We ran r²SCAN on ZrAuGa [No. 216] and found that its formation energy with respect to competing phases is 31 meV atom⁻¹.
When SrSi(BO3)2 [No. 148] is calculated with r²SCAN, the computed bandgap is 6.42 eV.